| Formula | Symmetry | Method | Net moment [μB/atom] |
|---|---|---|---|
| Rh₂Au₃Zn₃ | #51 | DFT-r2SCAN | 0.0 |
| V3S | I-42m | DFT-r2SCAN | 0.0 |
| Mg₁₀ZnO₁₀(OH)F | #160 | r2SCAN+rVV10 | 0.0 |
| La₂Ir₃Al₉ | #63 | DFT-r2SCAN | 0.0 |